Simulation summary

crystal	case	theory	remark	result
free-standing (101) slab of polar orthorhombic (Pca21) ZrO2 with 8 cation layers	P_s along c, 1 × (F⁻ adsorbed on the + face, F replacing O on the − face) per cell of area 37 Å²	PBEsol on r²SCAN+rVV10 geometries	not checked against measurements; the bare film is only metastable	reaction energy per pair of surface charges added to the bare film, consuming HF and releasing H2O (negative = favorable) -3.848 eV
a free-standing (011) film of 8 cation layers cut from polar orthorhombic (Pca21) Hf0.5Zr0.5O2	polar axis c, Hf and Zr in alternate planes, with 1 × (NH2⁻ added on the positive face and H⁺ added on the negative face) per 37 Å² cell	one-shot HSE06 on r²SCAN+rVV10 orbitals and geometries	not checked against measurements; the bare film is only metastable	ΔE_rxn per pair of charges added to the faces (clean-slab reference, NH3 consumed, exothermic if negative) -1.963 eV
free-standing (001) slab of polar orthorhombic (Pca21) HfO2 with 4 cation layers	P ∥ c, 1×2 cell, 1 O²⁻ moved (P− face → P+ face) per 52 Å²	PBEsol on r²SCAN+rVV10 geometries	not checked against measurements; it may have no barrier to the lower form; rough, as the bare film leaves this phase; only metastable	per-pair energy of adding charges to the surfaces of the bare film (negative means energetically favourable) 2.117 eV